Simulation summary

crystal & space group & method & density of states at the Fermi level [per eV per atom] \\
\hline
ScZr2Cu4Si4 & Immm & r2SCAN & 0.35 \\
NbMo6Cr & Amm2 & r2SCAN & 0.44 \\
FeV$_{12}$Si$_{3}$ & Pmmm & r2SCAN & 0.91 \\
Sn$_{3}$PdY$_{3}$ & C2/m & r2SCAN & 0.45 \\
La3Cu4Zn7 & C2/m & r2SCAN & 0.49 \\
CuNi$_{2}$Co & R$\bar{3}$m & r2SCAN & 0.83 \\
Mg5PdIn2 & I4/mmm & r2SCAN & 0.35 \\
Sc2Zn5In & Cmcm & r2SCAN & 0.49 \\